Simulation summary

We ran HSE06 on tetragonal (P42/nmc) Hf0.5Zr0.5O2:Mn with Mn at a cation-site fraction of 3.12% and compensating V_O at an O-site fraction of 1.56% (stress-free, one quasi-random Zr16Hf15MnO63 cell) (remark: not checked against measurements) and found that its shortest edge of the pseudocubic cell is 5.072 Å, its middle edge of the pseudocubic cell is 5.073 Å and its longest edge of the pseudocubic cell is 5.186 Å.
When an O atom (of a hydroxyl; neighbours Ga at 1.94 Å (which has 4 O), Zn at 2.19 Å (4 O), Zn at 2.21 Å (4 O); H at 0.989 Å; 0.99 Å from the defect) at interstitial H (charge +1; as a hydroxyl; nearest metals Ga at 2.4 Å, Ga at 2.6 Å, Zn at 2.7 Å, Zn at 2.9 Å and In at 3.2 Å) in InGaZnO4 (amorphous, low density, 4.75 g/cm³) is calculated with LAK on r2SCAN geometries (remark: such values missed their lab check; a learned potential made the glass), the quadrupole coupling C_Q of ¹⁷O is -4.62 MHz and the field-gradient asymmetry η is 0.72.
We ran transition-state theory on ωB97M-V//r2SCAN+rVV10 on the reaction O-H* + Ru(acac)2(CO)2 → O-Ru(acac)(CO)2* + Hacac (Ru(acac)2(CO)2 = bis(acetylacetonato)dicarbonylruthenium) at a full inhibitor layer of (dimethylamino)trimethylsilane (bound by SiMe3(NMe2) + H* → SiC3H9* + C2H7N; 2.8 per nm²), less one molecule per cell, on amorphous SiO2 with 4.1×10¹⁴ OH/cm² (1.45 nm² cell, gas at 10 Pa) (remark: not checked against measurements; from a constrained structure, not a true saddle; one patch of a glass that a learned potential made; the slab has a lower form; the top may be a constrained point on the way into the layer; with estimated vibrations) and found that its log10 of the reverse rate constant in s⁻¹ (250 °C) is 5.3 and its log10 of the reaction probability per collision (250 °C) is -13.8.
When the reaction C3H9Si* + H2 → C3H10Si + H* at a full inhibitor layer of chlorotrimethylsilane (bound by SiMe3Cl → SiC3H9* + Cl*; 2.0 per nm²) on pristine Mo(110) (1.54 nm² cell) is calculated with RPBE//r2SCAN+rVV10 (remark: r2SCAN+rVV10 missed its lab check on layers' densities and losses), the reaction energy (from the separated reactants to the separated products) is -0.91 eV.
When gaseous ClNO2 (name: nitryl chloride) is calculated with ωB97M-V//ωB97X-D3(BJ), the change in the cation's energy on relaxing from the neutral's geometry (the cation is in loosely held pieces) is -1.43 eV and the change in the anion's energy on relaxing from the neutral's geometry (the anion is much stretched) is -1.95 eV.
We ran r2SCAN+rVV10 on w-ZnO with 4.17% S on the anion sublattice (stress-free, Zn48O46S2 cell) (remark: this method missed its lab check) and found that its optical permittivity perpendicular to c is 4.45 and its optical permittivity along c is 4.56.
When the reaction IrF2* + H* → IrF* + HF* on Ir(211) precovered with 3.7 N per nm² (1.09 nm² cell) is calculated with rev-vdW-DF2 (remark: this method puts whole depositions too far uphill; an adsorbed state may be short-lived), the reaction energy (each species adsorbed separately) is -0.34 eV.
We ran r2SCAN ΔSCF on r2SCAN+rVV10 geometries on a Br atom (in Br3Si; bonded to Si; one of 3 alike) of reacted SiBr4 (split into Br3Si (on Si) and Br (on Si)) on clean Si(100)-p(2×2) surface with asymmetric dimers (coverage 0.85 per nm²) (remark: not checked against measurements; other products may be lower) and found that its core-level Br 3d5/2 binding-energy shift (relative to Br bonded to Si in gaseous SiBr4) is -1.66 eV, its initial-state part of the Br 3d5/2 shift (relative to Br bonded to Si in gaseous SiBr4) is -0.03 eV and its final-state (screening) part of the Br 3d5/2 shift (relative to Br bonded to Si in gaseous SiBr4) is -1.63 eV.
When the gas-phase oxidative addition RhCl(CO)2 + HI → RhHClI(CO)2 is calculated with ωB97M-V//ωB97X-D3(BJ), the Eckart tunneling factor at the highest transition state (100 °C) is 1, the Eckart tunneling factor at the highest transition state (200 °C) is 1, the Eckart tunneling factor at the highest transition state (300 °C) is 1 and the Eckart tunneling factor at the highest transition state (400 °C) is 1.
We ran ωB97M-V//ωB97X-D3(BJ) on the gas-phase dissociation Ni(CO)3(NMe3) → Ni(CO)3 + NMe3 (remark: not checked against measurements) and found that its bond dissociation energy at 0 K is 0.68 eV.
When N on C's site in a stack of monoclinic HfO2(001) between Ti3AlC(001) electrodes (2.1 Å inside the electrode from interface 1, at a site bonded to 6 Ti, 7.5×10¹³ per cm²) is calculated with LAK (remark: one site in one model; not checked against measurements), the formation energy at the electrode's Fermi level (against N2 molecules and graphite) is -1.96 eV.
When sulfur at the coincidence-lattice interface of rhodium (111) with the nitrogen-terminated (111) face of TiN (one solute atom per 1.00 nm², matched at 16:13 surface cells, rotated by 13.9°, TiN strained by -0.4% and -0.4%) is calculated with RPBE (remark: not checked against measurements; an idealized interface, with no sites tried inside the TiN), the segregation energy from a substitutional site in bulk Rh (negative if bound) (most stable site) is -1.30 eV.